DFT results

Within DFT-r2SCAN, LuNbO4 [P2/c] is found to have a root-mean-square displacement of Lu along one axis at 0 K of 0.029 angstrom, a root-mean-square displacement of Nb along one axis at 0 K of 0.031 angstrom and a root-mean-square displacement of O along one axis at 0 K of 0.054 angstrom. F4FeZn [Cmmm] was studied in r2SCAN+U, where its root-mean-square displacement of Zn along one axis at 0 K equals 0.043 angstrom, its root-mean-square displacement of Fe along one axis at 0 K equals 0.043 angstrom and its root-mean-square displacement of F along one axis at 0 K equals 0.064 angstrom. Within DFT-r2SCAN, pyrochlore Nd2O7Tc2 is found to have a root-mean-square displacement of Nd along one axis at 0 K of 0.034 angstrom, a root-mean-square displacement of Tc along one axis at 0 K of 0.030 angstrom and a root-mean-square displacement of O along one axis at 0 K of 0.055 angstrom. Within DFT-r2SCAN, LaO6RuSrZn [Pc] is found to have a root-mean-square displacement of Sr along one axis at 0 K of 0.040 angstrom, a root-mean-square displacement of La along one axis at 0 K of 0.035 angstrom, a root-mean-square displacement of Zn along one axis at 0 K of 0.041 angstrom, a root-mean-square displacement of Ru along one axis at 0 K of 0.030 angstrom and a root-mean-square displacement of O along one axis at 0 K of 0.059 angstrom. Cl9Rb3Sc2 [R-3c] was studied in r2SCAN+rVV10, where its root-mean-square displacement of Rb along one axis at 0 K equals 0.061 angstrom, its root-mean-square displacement of Sc along one axis at 0 K equals 0.051 angstrom and its root-mean-square displacement of Cl along one axis at 0 K equals 0.065 angstrom. Within DFT-r2SCAN, Ir3La3O11 [Pn-3] is found to have a root-mean-square displacement of La along one axis at 0 K of 0.034 angstrom, a root-mean-square displacement of Ir along one axis at 0 K of 0.025 angstrom and a root-mean-square displacement of O along one axis at 0 K of 0.054 angstrom. Within r2SCAN+rVV10, Ta3SBr7 [Cm] is found to have a root-mean-square displacement of Ta along one axis at 0 K of 0.030 angstrom, a root-mean-square displacement of S along one axis at 0 K of 0.046 angstrom and a root-mean-square displacement of Br along one axis at 0 K of 0.043 angstrom. WPt2 [Immm] was studied in DFT-r2SCAN, where its root-mean-square displacement of W along one axis at 0 K equals 0.027 angstrom and its root-mean-square displacement of Pt along one axis at 0 K equals 0.027 angstrom. Cr3O8Rb [C2/m] was studied in r2SCAN+U, where its root-mean-square displacement of Rb along one axis at 0 K equals 0.055 angstrom, its root-mean-square displacement of Cr along one axis at 0 K equals 0.040 angstrom and its root-mean-square displacement of O along one axis at 0 K equals 0.065 angstrom. Within DFT-r2SCAN, Mg3N2 [R-3c] is found to have a root-mean-square displacement of Mg along one axis at 0 K of 0.050 angstrom and a root-mean-square displacement of N along one axis at 0 K of 0.054 angstrom. Within DFT-r2SCAN, MgO [R-3m] is found to have a root-mean-square displacement of Mg along one axis at 0 K of 0.047 angstrom and a root-mean-square displacement of O along one axis at 0 K of 0.051 angstrom. Within DFT-r2SCAN, RbCrUO6(OH)·H2O [P21/c] is found to have a root-mean-square displacement of Rb along one axis at 0 K of 0.060 angstrom, a root-mean-square displacement of Cr along one axis at 0 K of 0.044 angstrom, a root-mean-square displacement of U along one axis at 0 K of 0.033 angstrom, a root-mean-square displacement of O along one axis at 0 K of 0.073 angstrom and a root-mean-square displacement of H along one axis at 0 K of 0.150 angstrom. ZnRh2Se4 [Fd-3m] was studied in DFT-r2SCAN, where its root-mean-square displacement of Zn along one axis at 0 K equals 0.046 angstrom, its root-mean-square displacement of Rh along one axis at 0 K equals 0.033 angstrom and its root-mean-square displacement of Se along one axis at 0 K equals 0.037 angstrom. Within r2SCAN+rVV10, Ba2Br6Cd [P21/c] is found to have a root-mean-square displacement of Ba along one axis at 0 K of 0.045 angstrom, a root-mean-square displacement of Cd along one axis at 0 K of 0.047 angstrom and a root-mean-square displacement of Br along one axis at 0 K of 0.052 angstrom. Cu4Er3Si4 [Immm] was studied in DFT-r2SCAN, where its root-mean-square displacement of Er along one axis at 0 K equals 0.031 angstrom, its root-mean-square displacement of Cu along one axis at 0 K equals 0.045 angstrom and its root-mean-square displacement of Si along one axis at 0 K equals 0.048 angstrom. Within DFT-r2SCAN, GdRuO4 [C2/c] is found to have a root-mean-square displacement of Gd along one axis at 0 K of 0.031 angstrom, a root-mean-square displacement of Ru along one axis at 0 K of 0.030 angstrom and a root-mean-square displacement of O along one axis at 0 K of 0.055 angstrom. Within DFT-r2SCAN, Mn2Os(CN)6 [P-31m] is found to have a root-mean-square displacement of Mn along one axis at 0 K of 0.048 angstrom, a root-mean-square displacement of Os along one axis at 0 K of 0.031 angstrom, a root-mean-square displacement of C along one axis at 0 K of 0.060 angstrom and a root-mean-square displacement of N along one axis at 0 K of 0.069 angstrom. Within DFT-r2SCAN, B33 NiTi is found to have a root-mean-square displacement of Ti along one axis at 0 K of 0.044 angstrom and a root-mean-square displacement of Ni along one axis at 0 K of 0.043 angstrom. Na4S4Sn [P-421c] was studied in DFT-r2SCAN, where its root-mean-square displacement of Na along one axis at 0 K equals 0.074 angstrom, its root-mean-square displacement of Sn along one axis at 0 K equals 0.041 angstrom and its root-mean-square displacement of S along one axis at 0 K equals 0.059 angstrom. Within r2SCAN+rVV10, AuInTe2 [I-42m] is found to have a root-mean-square displacement of Au along one axis at 0 K of 0.044 angstrom, a root-mean-square displacement of In along one axis at 0 K of 0.047 angstrom and a root-mean-square displacement of Te along one axis at 0 K of 0.044 angstrom. BaBi2Mn2 [I4/mmm] was studied in r2SCAN+rVV10, where its root-mean-square displacement of Ba along one axis at 0 K equals 0.046 angstrom, its root-mean-square displacement of Mn along one axis at 0 K equals 0.051 angstrom and its root-mean-square displacement of Bi along one axis at 0 K equals 0.037 angstrom. Within DFT-r2SCAN, O12P3RbZr2 [R-3c] is found to have a root-mean-square displacement of Rb along one axis at 0 K of 0.061 angstrom, a root-mean-square displacement of Zr along one axis at 0 K of 0.033 angstrom, a root-mean-square displacement of P along one axis at 0 K of 0.040 angstrom and a root-mean-square displacement of O along one axis at 0 K of 0.063 angstrom. In2P4SnZn [I-42m] was studied in DFT-r2SCAN, where its root-mean-square displacement of Zn along one axis at 0 K equals 0.048 angstrom, its root-mean-square displacement of In along one axis at 0 K equals 0.040 angstrom, its root-mean-square displacement of Sn along one axis at 0 K equals 0.038 angstrom and its root-mean-square displacement of P along one axis at 0 K equals 0.049 angstrom. Ca3CoO6Rh [P-1] was studied in r2SCAN+U, where its root-mean-square displacement of Ca along one axis at 0 K equals 0.047 angstrom, its root-mean-square displacement of Co along one axis at 0 K equals 0.047 angstrom, its root-mean-square displacement of Rh along one axis at 0 K equals 0.030 angstrom and its root-mean-square displacement of O along one axis at 0 K equals 0.059 angstrom. Nd2HfS5 [Pnma] was studied in DFT-r2SCAN, where its root-mean-square displacement of Nd along one axis at 0 K equals 0.035 angstrom, its root-mean-square displacement of Hf along one axis at 0 K equals 0.032 angstrom and its root-mean-square displacement of S along one axis at 0 K equals 0.049 angstrom. Within DFT-r2SCAN, BaCu4TiO(PO4)4 [P4212] is found to have a root-mean-square displacement of Ba along one axis at 0 K of 0.040 angstrom, a root-mean-square displacement of Cu along one axis at 0 K of 0.043 angstrom, a root-mean-square displacement of Ti along one axis at 0 K of 0.039 angstrom, a root-mean-square displacement of P along one axis at 0 K of 0.040 angstrom and a root-mean-square displacement of O along one axis at 0 K of 0.058 angstrom. ScNi4As2 [P42/mnm] was studied in DFT-r2SCAN, where its root-mean-square displacement of Sc along one axis at 0 K equals 0.048 angstrom, its root-mean-square displacement of Ni along one axis at 0 K equals 0.043 angstrom and its root-mean-square displacement of As along one axis at 0 K equals 0.038 angstrom. Within DFT-r2SCAN, S6Sc3Sn [R-3] is found to have a root-mean-square displacement of Sc along one axis at 0 K of 0.048 angstrom, a root-mean-square displacement of Sn along one axis at 0 K of 0.039 angstrom and a root-mean-square displacement of S along one axis at 0 K of 0.053 angstrom. Within r2SCAN+rVV10, AgAlCd2Te4 [I-42m] is found to have a root-mean-square displacement of Ag along one axis at 0 K of 0.054 angstrom, a root-mean-square displacement of Cd along one axis at 0 K of 0.049 angstrom, a root-mean-square displacement of Al along one axis at 0 K of 0.055 angstrom and a root-mean-square displacement of Te along one axis at 0 K of 0.042 angstrom. Within r2SCAN+rVV10, ClCu2H3O3 [P21/m] is found to have a root-mean-square displacement of Cu along one axis at 0 K of 0.045 angstrom, a root-mean-square displacement of O along one axis at 0 K of 0.059 angstrom, a root-mean-square displacement of H along one axis at 0 K of 0.135 angstrom and a root-mean-square displacement of Cl along one axis at 0 K of 0.063 angstrom. Ru3W [P63/mmc] was studied in DFT-r2SCAN, where its root-mean-square displacement of W along one axis at 0 K equals 0.028 angstrom and its root-mean-square displacement of Ru along one axis at 0 K equals 0.031 angstrom. BaYAgO3 [P21/m] was studied in DFT-r2SCAN, where its root-mean-square displacement of Ag along one axis at 0 K equals 0.046 angstrom, its root-mean-square displacement of Ba along one axis at 0 K equals 0.042 angstrom, its root-mean-square displacement of Y along one axis at 0 K equals 0.037 angstrom and its root-mean-square displacement of O along one axis at 0 K equals 0.059 angstrom.